First-principles data

formula	symmetry	case	functional	work function [eV]
CaNi2In2	C2/m	(010) surface, 9.9 Å film	r²SCAN+rVV10	3.88
Ga1 Rh2 Ta1 (1 1 0) surface	P4/mmm	thickness t = 4.1 Å	vdW-DF2	4.68
BaPtGa	P213	(001) surface, 13.6 Å film	r²SCAN+rVV10+SOC	2.97
La1 Zr8 (0 0 1) surface	I4/mmm	thickness t = 6.8 Å	r²SCAN	3.40